Calculated properties

At the HSE06 level, C on Hf's site near the interface of monoclinic HfO2(001) on amorphous SiO2 (depth 0.4 Å into m-HfO<sub>2</sub> measured from interface 2, 7 O neighbours) (remark: one site in one model) shows a net spin magnetic moment in charge state 0 of 0.00 Bohr magnetons, a shortest bond distance from the C atom, to a neighbouring O, charge state 0 of 1.256 Å and an IAO-based partial atomic charge on C at total charge 0 of 0.81 e. According to HSE06, V_Ga + H near the Si<sub>3</sub>N<sub>4</sub>/Al<sub>0.25</sub>Ga<sub>0.75</sub>N interface (polar faces) (Al<sub>0.25</sub>Ga<sub>0.75</sub>N side of interface 1 with Si<sub>3</sub>N<sub>4</sub> (Al<sub>0.25</sub>Ga<sub>0.75</sub>N(0001), metal polarity), distance 3.2 Å) (remark: one site in one model) has a net spin magnetic moment in charge state 0 of 2 Bohr magnetons, a shortest bond distance from the H atom, to a neighbouring N, charge state 0 of 1.024 Å, an IAO-based partial atomic charge on H at total charge 0 of 0.31 e and a peak single-atom spin from Hirshfeld population analysis, on N, in the 0 charge state of 0.76 Bohr magnetons. At the HSE06 level, interstitial H near the Al<sub>2</sub>O<sub>3</sub>/In-terminated InP(001) interface (0.7 Å into the amorphous Al2O3 from interface 2, the lower cation-terminated (001) face of InP against Al2O3, bonded to 1 O at charge +1, bonded to 1 In at charge -1) (remark: one site in one model) shows a net spin magnetic moment in charge state -1 of 0.00 Bohr magnetons, a shortest bond distance from the H atom, to a neighbouring In, charge state -1 of 1.712 Å and an IAO-based partial atomic charge on H at total charge -1 of -0.15 e. At the HSE06 level, interstitial oxygen near the interfaces of SiO<sub>2</sub> with the two polar faces of GaN (6.2 Å into the amorphous SiO2 from interface 1, the Ga face, (0001), of GaN against SiO2, bonded to 1 O + 1 Si at charge +1, bonded to 1 Ga + 1 Si at charge -2) (remark: one site in one model; its depth differs with its charge) shows a net spin magnetic moment in charge state -1 of 1 Bohr magnetons, a shortest bond distance from the O atom, to a neighbouring Si, charge state -1 of 1.666 Å, an IAO-based partial atomic charge on O at total charge -1 of -0.73 e and a peak single-atom spin from Hirshfeld population analysis, on O, in the -1 charge state of 0.64 Bohr magnetons. According to HSE06, Cu on Si's site near the interface of pseudomorphic Si0.75Ge0.25 on Si(001) (d = 2.0 Å from interface 1 into Si<sub>0.75</sub>Ge<sub>0.25</sub>, NN: 4 Si) (remark: one site in one model) has a net spin magnetic moment in charge state 0 of 1 Bohr magnetons, a shortest bond distance from the Cu atom, to a neighbouring Si, charge state 0 of 2.317 Å, an IAO-based partial atomic charge on Cu at total charge 0 of 0.65 e and a peak single-atom spin from Hirshfeld population analysis, on Cu, in the 0 charge state of 0.17 Bohr magnetons. According to HSE06, an N vacancy near the interface of Si3N4 on GaN(1-100) (3.5 Å into the amorphous Si3N4 from interface 2, at a site bonded to 3 Si) (remark: one site in one model) has a net spin magnetic moment in charge state 0 of 1 Bohr magnetons, a minimum Si–Si distance across the vacancy (q = 0) of 2.60 Å and a peak single-atom spin from Hirshfeld population analysis, on Si, in the 0 charge state of 0.35 Bohr magnetons. At the HSE06 level, tin substituting for gallium together with added fluorine near the amorphous HfO<sub>2</sub>/amorphous InGaZnO<sub>4</sub> interface (distance from interface 1 into the amorphous InGaZnO<sub>4</sub>: 1.1 Å) (remark: one site in one model; the passivant doesn't stay bonded at the defect) shows a net spin magnetic moment in charge state +2 of 0.00 Bohr magnetons. According to HSE06, near-interface oxygen vacancy in a-HfO<sub>2</sub>/a-In<sub>2</sub>O<sub>3</sub> (distance to interface 1 = 3.7 Å, in a-In<sub>2</sub>O<sub>3</sub>, In coordination number 3) (remark: one site in one model) has a net spin magnetic moment in charge state 0 of 0.00 Bohr magnetons and a minimum In–In distance across the vacancy (q = 0) of 2.93 Å. At the HSE06 level, W on Si's site near the interface of SiO2 on Si(001) (model 3) (1.4 Å into the amorphous SiO2 from interface 2, at a site bonded to 4 O) (remark: one site in one model) shows a net spin magnetic moment in charge state 0 of 0.00 Bohr magnetons, a shortest bond distance from the W atom, to a neighbouring O, charge state 0 of 1.849 Å and an IAO-based partial atomic charge on W at total charge 0 of 1.40 e. According to HSE06, an O vacancy near the interface of orthorhombic Hf0.5Zr0.5O2(100) on amorphous Al2O3 (2.9 Å into the amorphous Al2O3 from interface 2, at a site bonded to 3 Al) (remark: one site in one model) has a net spin magnetic moment in charge state +2 of 0.00 Bohr magnetons and a minimum Al–Al distance across the vacancy (q = +2) of 3.36 Å. According to HSE06, Si on C's site near the interface of nitrided SiO2 on 4H-SiC(11-20) (6.8 Å into the 4H-SiC from interface 2, at a site bonded to 4 Si) (remark: one site in one model) has a net spin magnetic moment in charge state 0 of 0.00 Bohr magnetons, a shortest interatomic distance from the Si atom to a bonded neighbor, Si, charge state 0 of 2.149 Å and an IAO-based partial atomic charge on Si at total charge 0 of -0.26 e. At the HSE06 level, nitrogen substituting for oxygen together with added hydrogen near the amorphous SiO<sub>2</sub>/amorphous InGaZnO<sub>4</sub> interface (distance from interface 1 into the amorphous InGaZnO<sub>4</sub>: 1.3 Å) (remark: one site in one model) shows a net spin magnetic moment in charge state 0 of 0.00 Bohr magnetons. According to HSE06, interstitial H near the interface of SiO2 on relaxed Si0.25Ge0.75(001) (2.8 Å from interface 2 in a-SiO<sub>2</sub>, bonded to 1 Ge for q = +1 and to 1 H for q = -1) (remark: one site in one model; the defect moves or rebonds away from this site) has a net spin magnetic moment in charge state 0 of 1 Bohr magnetons, a shortest interatomic distance from the H atom to a bonded neighbor, H, charge state 0 of 0.745 Å, an IAO-based partial atomic charge on H at total charge 0 of 0.00 e and a peak single-atom spin from Hirshfeld population analysis, on Ge, in the 0 charge state of 0.58 Bohr magnetons. At the HSE06 level, an N vacancy in the interfacial region of pseudomorphic Al<sub>0.5</sub>Ga<sub>0.5</sub>N on GaN(0001) (d = 1.6 Å from interface 1 into GaN, (0001) Ga-face of GaN abutting Al<sub>0.5</sub>Ga<sub>0.5</sub>N, NN: 4 Ga) (remark: one site in one model) shows a net spin magnetic moment in charge state -1 of 0.00 Bohr magnetons and a minimum Ga–Ga distance across the vacancy (q = -1) of 2.67 Å. According to HSE06, Ga replacing one Sn atom in isolated 1L puckered SnSe (remark: such sites, shapes and spins missed their lab check) has a N_↑ − N_↓ (q = +1) of 0.0 Bohr magnetons, a nearest-neighbour Ga–Se distance in charge state +1 of 2.42 Å, a Bader charge on Ga (q = +1) of 1.12 e, a N_↑ − N_↓ (q = 0) of 1 Bohr magnetons, a nearest-neighbour Ga–Se distance in charge state 0 of 2.48 Å and a Bader charge on Ga (q = 0) of 0.79 e. According to HSE06, an N dangling bond (backed by two Si) with S in place of the N near the interface of SiO2 on Si3N4 (distance from interface 1 into the amorphous Si<sub>3</sub>N<sub>4</sub>: 4.4 Å) (remark: one site in one model) has a net spin magnetic moment in charge state 0 of 0.00 Bohr magnetons, a shortest bond distance from the S atom, to a neighbouring Si, charge state 0 of 2.099 Å and an IAO-based partial atomic charge on S at total charge 0 of -0.42 e. At the HSE06 level, H_i near the a-La<sub>2</sub>O<sub>3</sub>/a-SiO<sub>2</sub> interface (5.3 Å from interface 2 in a-La<sub>2</sub>O<sub>3</sub>, bonded to 1 O for q = +1 and to 3 La for q = -1) (remark: one site in one model; the H stays a proton, with its electrons on the stack's own atoms) shows a net spin magnetic moment in charge state 0 of 1 Bohr magnetons, a shortest bond distance from the H atom, to a neighbouring O, charge state 0 of 0.979 Å, an IAO-based partial atomic charge on H at total charge 0 of 0.29 e and a peak single-atom spin from Hirshfeld population analysis, on La, in the 0 charge state of 0.17 Bohr magnetons. At the HSE06 level, Zn_i near the a-Al<sub>2</sub>O<sub>3</sub>/a-InGa<sub>3</sub>Zn<sub>2</sub>O<sub>8</sub> interface (4.7 Å into the amorphous InGa3Zn2O8 from interface 2, bonded to 5 O at charge +2) (remark: one site in one model; the defect moves or rebonds away from this site) shows a net spin magnetic moment in charge state +2 of 0.00 Bohr magnetons, a shortest bond distance from the Zn atom, to a neighbouring O, charge state +2 of 1.948 Å and an IAO-based partial atomic charge on Zn at total charge +2 of 1.55 e. According to HSE06, O_i near the a-Al<sub>2</sub>O<sub>3</sub>/a-InGaZn<sub>4</sub>O<sub>7</sub> interface (host a-Al<sub>2</sub>O<sub>3</sub>, depth from interface 1: 5.1 Å, bonded neighbors: 3 Al at q = 0, 3 Al at q = -2) (remark: one site in one model) has a net spin magnetic moment in charge state -2 of 0.00 Bohr magnetons, a shortest bond distance from the O atom, to a neighbouring Al, charge state -2 of 1.762 Å and an IAO-based partial atomic charge on O at total charge -2 of -0.88 e. At the HSE06 level, Zn-on-Hf substitutional defect near the amorphous HfO<sub>2</sub>/amorphous InGa<sub>3</sub>Zn<sub>2</sub>O<sub>8</sub> heterointerface (distance to interface 2 = 1.3 Å, in a-HfO<sub>2</sub>, O coordination number 6) (remark: one site in one model) shows a net spin magnetic moment in charge state +2 of 0.00 Bohr magnetons, a shortest bond distance from the Zn atom, to a neighbouring O, charge state +2 of 1.954 Å and an IAO-based partial atomic charge on Zn at total charge +2 of 1.51 e. According to HSE06, V_Ge near the SiO<sub>2</sub>/Si<sub>0.75</sub>Ge<sub>0.25</sub>(110) interface with Si<sub>0.75</sub>Ge<sub>0.25</sub> coherently strained to Si (d = 2.8 Å from interface 1 into Si<sub>0.75</sub>Ge<sub>0.25</sub>, NN: 4 Si) (remark: one site in one model) has a net spin magnetic moment in charge state -2 of 0.00 Bohr magnetons and a minimum Si–Si distance across the vacancy (q = -2) of 2.73 Å. At the HSE06 level, Al<sub>2</sub>O<sub>3</sub>/In<sub>0.5</sub>Ga<sub>0.5</sub>As(110) interface with a nearby oxygen vacancy (0.8 Å into the amorphous Al2O3 from interface 2, the lower (110) face of In0.5Ga0.5As against Al2O3, at a site bonded to 2 Al + 1 Ga) (remark: one site in one model) shows a net spin magnetic moment in charge state 0 of 0.00 Bohr magnetons and a minimum Al-Ga distance across the vacancy (q = 0) of 2.58 Å. According to HSE06, Ga-on-Al substitutional defect near the amorphous Al<sub>2</sub>O<sub>3</sub>/amorphous In<sub>3</sub>GaZn<sub>2</sub>O<sub>8</sub> heterointerface (distance to interface 2 = 2.3 Å, in a-Al<sub>2</sub>O<sub>3</sub>, O coordination number 4) (remark: one site in one model) has a net spin magnetic moment in charge state 0 of 0.00 Bohr magnetons, a shortest bond distance from the Ga atom, to a neighbouring O, charge state 0 of 1.792 Å and an IAO-based partial atomic charge on Ga at total charge 0 of 1.13 e. At the HSE06 level, Fe-on-In substitutional defect near the amorphous HfO<sub>2</sub>/amorphous In<sub>3</sub>GaZn<sub>2</sub>O<sub>8</sub> heterointerface (distance to interface 2 = 0.7 Å, in a-In<sub>3</sub>GaZn<sub>2</sub>O<sub>8</sub>, O coordination number 6) (remark: one site in one model) shows a net spin magnetic moment in charge state 0 of 5 Bohr magnetons, a shortest bond distance from the Fe atom, to a neighbouring O, charge state 0 of 1.891 Å, an IAO-based partial atomic charge on Fe at total charge 0 of 1.80 e and a peak single-atom spin from Hirshfeld population analysis, on Fe, in the 0 charge state of 4.20 Bohr magnetons. According to HSE06, a gallium vacancy near the interface of Al<sub>2</sub>SiO<sub>5</sub> with the (0001) surface of GaN (3.5-Å depth in GaN relative to interface 1, (0001) (Ga-polar) GaN face adjoining Al<sub>2</sub>SiO<sub>5</sub>, bonded to 4 N atoms) (remark: one site in one model) has a net spin magnetic moment in charge state -3 of 0.00 Bohr magnetons and a minimum N–N distance across the vacancy (q = -3) of 3.49 Å. At the HSE06+D3(BJ) level, an O vacancy with 2 N in place of 2 O beside it near the interface of amorphous HfO2 on monolayer WSe2 (distance from interface 1 into the amorphous HfO<sub>2</sub>: 2.0 Å) (remark: one site in one model; the defect moves or rebonds away from this site) shows a net spin magnetic moment in charge state 0 of 0.00 Bohr magnetons. According to HSE06, an O vacancy near an interface of the HfO<sub>2</sub>/SiO<sub>2</sub>/Si(001) stack (depth 3.6 Å into a-HfO<sub>2</sub> from the second SiO<sub>2</sub>–HfO<sub>2</sub> interface (interface 3), bonded to 3 Hf) (remark: one site in one model) has a net spin magnetic moment in charge state +2 of 0.00 Bohr magnetons and a minimum Hf–Hf distance across the vacancy (q = +2) of 3.33 Å. At the HSE06 level, Si on Ga's site near the interface of amorphous Al2O3 on amorphous InGaZnO4 (0.3 Å into the amorphous InGaZnO4 from interface 2, at a site bonded to 5 O) (remark: one site in one model) shows a net spin magnetic moment in charge state +1 of 0.00 Bohr magnetons, a shortest bond distance from the Si atom, to a neighbouring O, charge state +1 of 1.630 Å and an IAO-based partial atomic charge on Si at total charge +1 of 1.72 e. At the HSE06 level, H_i near the a-Y<sub>2</sub>O<sub>3</sub>/a-SiO<sub>2</sub> interface (3.7 Å from interface 1 in a-Y<sub>2</sub>O<sub>3</sub>, bonded to 1 O for q = +1 and to 3 Y for q = -1) (remark: one site in one model; its depth differs with its charge) shows a net spin magnetic moment in charge state -1 of 0.00 Bohr magnetons, a shortest bond distance from the H atom, to a neighbouring Y, charge state -1 of 2.235 Å and an IAO-based partial atomic charge on H at total charge -1 of -0.33 e. At the HSE06 level, oxygen vacancy with incorporated hydrogen near the interface between amorphous HfO<sub>2</sub> and the amorphous Al<sub>2</sub>O<sub>3</sub> beneath it (distance from interface 1 into the amorphous HfO<sub>2</sub>: 0.9 Å) (remark: one site in one model; the passivant doesn't stay bonded at the defect) shows a net spin magnetic moment in charge state +3 of 0.00 Bohr magnetons, a shortest bond distance from the H atom, to a neighbouring O, charge state +3 of 0.977 Å and an IAO-based partial atomic charge on H at total charge +3 of 0.39 e. According to HSE06, interstitial H near the amorphous SiO<sub>2</sub>/β-Ga<sub>2</sub>O<sub>3</sub>(-201) interface (1.6 Å from interface 2 in a-SiO<sub>2</sub>, bonded to 1 O for q = +1 and to 1 Ga for q = -1) (remark: one site in one model; its depth differs with its charge) has a net spin magnetic moment in charge state +1 of 0.00 Bohr magnetons, a shortest bond distance from the H atom, to a neighbouring O, charge state +1 of 0.969 Å and an IAO-based partial atomic charge on H at total charge +1 of 0.41 e. According to HSE06, interstitial H near the interface of SiO2 on Ge(001) (1.0 Å into the amorphous SiO2 from interface 2, bonded to 1 O at charge +1, bonded to 1 Ge at charge -1) (remark: one site in one model; its rebonding leaves an atom further out short of a bond; its depth differs with its charge) has a net spin magnetic moment in charge state -1 of 0.00 Bohr magnetons, a shortest bond distance from the H atom, to a neighbouring Ge, charge state -1 of 1.556 Å and an IAO-based partial atomic charge on H at total charge -1 of -0.09 e.